First-principles data

When Ga3 Ge2 Ni1 Sc3 (P$\bar{6}$2m, hexagonal) is calculated with SG4, the volume is 16.5 Å³/atom.
We ran rev-vdW-DF2 on S1 Se1 V3 (Cmcm, orthorhombic) and found that its volume is 15.6 Å³/atom.
We ran HSE06 on TiPdGe (P-62m) and found that its density of states within about 0.2 eV of the Fermi level is 0.209 states/eV per atom.
When Cl1 Ho1 O4 Sb2 (P4/mmm, tetragonal) is calculated with WC, the largest spin moment on one atom is 3.852 μB.
We ran r2SCAN on O6 Pb2 Ru1 Ta1 (P4/mmm, tetragonal) (biaxially strained by +1% in the (110) plane) and found that its density of states within about 0.2 eV of the Fermi level is 0.212 states/eV per atom, its spin polarisation near the Fermi level is -94.69 %, its largest spin moment on one atom is 0.765 μB, its energy relative to the unstrained cell is 2.181 meV/atom and its mean in-plane stress, positive in tension is 2.833 GPa.
We ran MACE-MPA-0 (machine-learned potential) on La3CdO (Pm-3m) and found that its bulk modulus is 60 GPa.
When Ru2O3 (Cmcm) is calculated with MS-B86bl, the density of states within about 0.2 eV of the Fermi level is 0.530 states/eV per atom.
When As4 Ga1 In5 P2 (P4mm, tetragonal) (under 3 GPa pressure) is calculated with PBEsol, the volume is 20.5 Å³/atom.
We ran GW (G0W0@r2SCAN) on Hf1 S1 Se7 Sn3 (Cm, monoclinic) and found that its theoretical smallest direct gap is 1.110 eV.
When Pu$_{2}$O$_{2}$S (plutonium(III) oxysulfide) (P$\bar{3}$m1, trigonal) (+2.4% strain along [0001], no Poisson relaxation) is calculated with PBEsol, the magnetic moment is 2.00 μB/atom.
We ran r2SCAN on Mg4 S1 Se4 Zn1 (P1, triclinic) (-3% uniaxial deformation along [001]) and found that its electron effective mass is 0.21 m_e.
We ran BEEF-vdW on Ge4 Se2 Sn1 Te3 (R3m, rhombohedral) and found that its theoretical band gap is 0.31 eV.
When Ag4 Mg2 Sr1 (I4/mmm, tetragonal) (+3% strain along [110], no Poisson relaxation) is calculated with r2SCAN (remark: doubtful), the density of states within about 0.2 eV of the Fermi level is 0.330 states/eV per atom.
When As1 Ga5 P2 Sb2 (I$\bar{4}$m2, tetragonal) is calculated with r2SCAN, the transverse speed of sound in a polycrystal is 2.908 km/s and the elastic Debye temperature is 333.0 K.
When Fe1 Pt5 (P4/mmm, tetragonal) is calculated with PBEsol, the density is 19.71 g/cm³, the mean distance to the nearest neighbour is 2.680 Å, the lattice constant a is 2.735 Å, the lattice constant c is 11.61 Å and the mean distance from the Fe site to its 12 nearest neighbours is 2.661 Å.
We ran HSE06 on Cd6Zn2Se5Te3 (P3m1) (+2.25% shear strain between [0001] and [1-100]) and found that its mean distance to the nearest neighbour is 2.632 Å, its shortest distance from Se to its first shell of neighbours is 2.469 Å and its longest distance from Se to its first shell of neighbours is 2.675 Å.